| Crystal | Functional | Remark | Minimum energy thermochemically required for the reaction at 0 K [eV] |
|---|---|---|---|
| gas-phase electron-impact dissociative ionization MoF<sub>5</sub>(NCO) + e⁻ → F⁺ + MoF<sub>4</sub>(NCO) + 2e⁻ | ωB97M-V//ωB97X-D3(BJ) | not checked against measurements | 20.80 |
| gas-phase ion-pair formation e⁻ + CoCp(CO)(PH3) → CoCp(CO)⁻ + PH3⁺ + e⁻ | B2GP-PLYP-D3(BJ)//ωB97X-D3(BJ) | not checked against measurements; the double hybrid and the other functionals disagree | 11.40 |
| electron-impact ion-pair formation from gas-phase NiHI giving NiH⁺ and I⁻ | PBE0-D3(BJ)//ωB97X-D3(BJ) | not checked against measurements | 7.87 |
| gas-phase dissociative ionization e⁻ + GaMe(vinyl) → Ga(vinyl) + CH3⁺ + 2 e⁻ | r²SCAN-D4//ωB97X-D3(BJ) | not checked against measurements | 11.55 |
| gas-phase dissociative ionization e⁻ + AlMe(PH3) → Al(PH3) + CH3⁺ + 2 e⁻ | r²SCAN-D4//ωB97X-D3(BJ) | not checked against measurements | 12.64 |
| gas-phase dissociative ionization e⁻ + Ti(OiPr)4 → Ti(OiPr)3 + OiPr⁺ (rearranged) + 2 e⁻ | r²SCAN-D4//ωB97X-D3(BJ) | not checked against measurements | 9.88 |
| gas-phase electron-impact dissociative ionization RhBr(CO) + e⁻ → Br⁺ + Rh(CO) + 2e⁻ | ωB97M-V//ωB97X-D3(BJ) | not checked against measurements | 14.40 |
| the gas-phase dissociative ionization e⁻ + H2CS → CH2⁺ + S + 2 e⁻ | r²SCAN-D4//ωB97X-D3(BJ) | not checked against measurements | 15.94 |
| dissociative ionization of gaseous TeH(SH) to TeH⁺ + SH + 2e⁻ by electron impact | PBE0-D3(BJ)//ωB97X-D3(BJ) | not checked against measurements | 11.22 |
| gas-phase electron-impact dissociative ionization SiH<sub>2</sub>I<sub>2</sub> + e⁻ → I⁺ + SiH<sub>2</sub>I + 2e⁻ | B2GP-PLYP-D3(BJ)//ωB97X-D3(BJ) | not checked against measurements | 13.31 |
| gas-phase dissociative ionization e⁻ + GeMeI3 → GeMeI2 + I⁺ + 2 e⁻ | B2GP-PLYP-D3(BJ)//ωB97X-D3(BJ) | not checked against measurements | 12.92 |
| formation of the AlCl(PH3)⁺/Cl⁻ ion pair in electron collisions with free AlCl2(PH3) molecules | CCSD(T)//ωB97X-D3(BJ) | not checked against measurements | 7.49 |